According to r²SCAN+rVV10, one sodium atom on free-standing monolayer 1H-MoS2 with a vacancy of one molybdenum and three of its sulfur neighbours (cut from the upper face) (remark: this method missed its lab check) has a binding energy (at its deepest site, against the free atom, positive if bound) of 2.54 eV, an energy relative to the free atom (at the transition state for passing through) of -0.80 eV, an energy relative to bulk Na (at its deepest site) of -1.40 eV, an energy relative to bulk Na (at the transition state for passing through) of 0.33 eV, an energy relative to an adatom on the pristine sheet (at its deepest site) of -1.04 eV and an energy relative to an adatom on the pristine sheet (at the transition state for passing through) of 0.70 eV.

At the DD-PBE0 on HSE06 geometries level, Mn on Ga's site in wurtzite GaN (space group P63mc) (charge +2, spin 1, about C3v symmetry, nucleus: Ga with 4 N at 1.92 to 2.05 Å, 3.21 Å from the atom with the most spin, mean of 9 alike) shows a quadrupole coupling eQVzz/h of ⁶⁹Ga of 30.5 MHz and a net spin on the atom (in its Voronoi cell) of 0.008 electrons.

At the r²SCAN+rVV10 level, one HCl molecule in borophosphosilicate glass with three B and two P to 14 Si (modelled as Si28B6P4O75) (at one cell's lowest site, centred 2.84 Å from the nearest atom of the undisturbed glass, closest contact H to O 1.65 Å) (remark: not checked against measurements; the glass is a bond-switching model; for the intact gas, which may also react with the glass) shows a solution energy (from the free gas, negative if bound) of -0.54 eV and a zero-point correction to the solution energy of 0.06 eV.

At the r2SCAN meta-GGA level, the (10-14)[1-210] symmetric tilt GB in hcp Ru (remark: this method missed its lab check) shows a grain boundary energy of 1.865 J/m² and an excess volume per area of 0.28 Å.

At the ωB97M-V/SMD//B3LYP-D4 level, the second transition state of Ga-As bond breaking during aqueous etching of GaAs with H3PO4 (modeled by the Ga(OH)2(H2O)-AsH2 cluster) (2 further explicit waters, etchant at 1 mol/L, a path on which the metal first binds the new group; at this point: 2 H transfers) shows a Ga-As Wiberg bond order (bond to the leaving group) of 0.84, an intrinsic atomic orbital charge on the central Ga of 1.14 e and an intrinsic atomic orbital charge on the leaving As of 0.16 e.

At the HSE06 on r²SCAN geometries level, an O atom (bonded to 2 In, 1 Ga and 1 Zn; 3.76 Å from the defect) at an O vacancy holding one H (charge +1; as H on metal; the missing O was bonded to 3 In and 1 Ga; nearest metals In at 2.0 Å, In at 2.2 Å, In at 2.3 Å, Ga at 2.8 Å and Zn at 3.2 Å) in amorphous InGaZnO_x (In/Ga/Zn molar ratio 3/1/2) (remark: such values missed their lab check; a learned potential made the glass) shows a quadrupole coupling C_Q of ¹⁷O of -0.96 MHz.

At the r²SCAN+rVV10 level, the etch step *AlF + *N + HF(g) + HF(g) → *AlF-F + *N-H + HF(g) (HF splitting its H-F bond over AlF and N, with a second HF as the proton's relay) on AlN(10-10), with one F on each top Al and one H on each top N (0.93 nm² cell) (remark: not checked against measurements) shows a co-adsorption energy of both molecules before reaction (negative if bound) of -1.16 eV, a reaction energy (from the separated reactants to the separated products) of -0.03 eV, a reaction energy (from the separated reactants to the adsorbed products, before desorption) of -0.57 eV and a desorption energy of the gaseous product of 0.54 eV.

At the r2SCAN meta-GGA level, substitutional Cl on the Co sublattice at the Σ5 (310)/[001] STGB in fluorite CoSi2 (areal solute density 1/0.89 nm⁻²) (remark: not checked against measurements) shows a segregation energy from a substitutional site in bulk CoSi2 (negative if bound) (most stable site) of -0.75 eV.